First-principles data

Q: What does r2SCAN meta-GGA give for Ba2BiTaO6 (space group C2/m) (+1.5% uniaxial strain along [001], other dimensions held)?
A: The onset energy of strong light absorption (abs. coeff. 10/μm) is 3.651 eV, the reflectance at 589 nm is 16.78 %, the real part of the complex refractive index at 589 nm is 2.387, the Im(ñ) at 589 nm is 0.000, the real part of the complex refractive index at 193 nm is 1.840 and the Im(ñ) at 193 nm is 1.490.

Q: What does DFT (PBEsol) give for Hf3ZrO2Te2 (space group P3m1)?
A: The c33 is 251.6 GPa, the c44 is 51.71 GPa, the Poisson's ratio (Hill) is 0.327, the speed of sound (longitudinal, polycrystalline) is 4.270 km/s, the polycrystalline transverse sound velocity is 2.163 km/s and the θD from elastic constants is 280.1 K.